compound & system & theory & result \\
\hline
the transition state in the aqueous cleavage of the Si-Ge bond of Si(GeH3)(OH)2-GeH3 (a cluster model of SiGe) by HF & no further explicit waters, etchant at 1 mol/L, direct path with no adduct; at this point: Si-F forms, Si-Ge breaks and H transfer & ωB97M-V/SMD//B3LYP-D4 & Si–Ge(leaving group) Wiberg bond index 0.37; q$_{IAO}$(central Si) 1.33 e; leaving Ge atom charge (IAO) 0.36 e; Wiberg bond order of the Si–F bond being formed 0.13 \\
second intermediate in the aqueous cleavage of the Si-Ge bond of SiH-Ge at a corner of a ten-atom cage cut from silicon and capped with H, as on a (111) face, with Si elsewhere (a cluster model of SiGe) by HF & 3 further explicit waters, etchant at 1 mol/L, associative path; at this point: with the bond broken and a new group on the center & ωB97M-V/SMD//B3LYP-D4 & Si–Ge(leaving group) Wiberg bond index 0.06; q$_{IAO}$(central Si) 0.70 e; leaving Ge atom charge (IAO) -0.29 e; Wiberg bond index (WBI) for the new Si-F bond 0.54 \\
second saddle point on the path by which HF and H$_{3}$O⁺ together cleave the Si–Ge bond of the SiGe model compound SiH(OH)$_{2}$-GeH$_{3}$ in water & 3 further explicit waters, etchant at 1 mol/L, its parts already together, associative path; at this point: Si-Ge breaks & ωB97M-V/SMD//B3LYP-D4 & Si–Ge(leaving group) Wiberg bond index 0.23; q$_{IAO}$(central Si) 1.67 e; leaving Ge atom charge (IAO) -0.35 e \\
intermediate in the aqueous oxidation of the Si-Ge bond of Si(OH)2F-GeH3 (a cluster model of SiGe) by peracetic acid & 3 further explicit waters, etchant at 1 mol/L, multistep oxidation; at this point: adduct & ωB97M-V/SMD//B3LYP-D4 & Si–Ge(leaving group) Wiberg bond index 0.82; q$_{IAO}$(central Si) 1.61 e; leaving Ge atom charge (IAO) 0.11 e \\
first transition state in the aqueous cleavage of the Si-Ge bond of Si(GeH3)3-GeH3 (a cluster model of SiGe) by F⁻ with NH4⁺ & 3 further explicit waters, etchant at 1 mol/L, its parts already together, associative path; at this point: Si-F forms & ωB97M-V/SMD//B3LYP-D4 & Si–Ge(leaving group) Wiberg bond index 0.97; q$_{IAO}$(central Si) 0.21 e; leaving Ge atom charge (IAO) 0.23 e; Wiberg bond order of the Si–F bond being formed 0.15 \\
Si(OH)$_{2}$F–GeH$_{3}$ in aqueous solution & dash indicates the target bond, before onset of attack & ωB97M-V/SMD//B3LYP-D4 & Si–Ge(leaving group) Wiberg bond index 0.90; q$_{IAO}$(central Si) 1.64 e; leaving Ge atom charge (IAO) 0.14 e; energy of the highest occupied molecular orbital -10.165 eV; orbital energy of the possibly diffuse LUMO 0.762 eV \\
first intermediate on the reaction path for Si–Ge cleavage by OH⁻(aq) in SiGe modeled as the SiH$_{2}$(GeH$_{3}$)-GeH$_{3}$ cluster & 4 further explicit waters, etchant at 1 mol/L, associative path; at this point: adduct & ωB97M-V/SMD//B3LYP-D4 & Si–Ge(leaving group) Wiberg bond index 0.62; q$_{IAO}$(central Si) 0.65 e; leaving Ge atom charge (IAO) -0.09 e; Wiberg bond index (WBI) for the new Si-O bond 0.45 \\
first TS in the Si-Ge bond-breaking reaction of OH⁻(aq) with the SiGe model cluster Si(SiH$_{3}$)$_{2}$(OH)-GeH$_{3}$ & 3 further explicit waters, etchant at 1 mol/L, associative path; at this point: Si-O forms and H transfer & ωB97M-V/SMD//B3LYP-D4 & Si–Ge(leaving group) Wiberg bond index 0.94; q$_{IAO}$(central Si) 0.56 e; leaving Ge atom charge (IAO) 0.19 e; Wiberg bond order of the Si–O bond being formed 0.08 \\